Calculated properties

hydroxylated α-phase Al$_2$O$_3$(0001) at 15.3 bridging OH per nm², reaction O-H* + SiMe2(OMe)2 → O-SiMe2(OMe)* + MeOH (first ligand exchange), 1.37 nm² supercell by r²SCAN+rVV10 => final length of the Si-O bond formed in the reaction 1.62 angstrom
hydroxylated α-cristobalite SiO$_2$(101) with 4.9 single silanols per nm², reaction O-Si(OEt)3* + H2O + H2O → O-Si(OH)(OEt)2* + EtOH + H2O (co-reactant's ligand exchange; following O-H* + Si(OEt)4 → O-Si(OEt)3* + EtOH; the grafted Si is bonded to one O of the surface), 1.63 nm² surface cell by r²SCAN+rVV10 => Si–O distance for the bond formed in the reaction, in the product 1.62 angstrom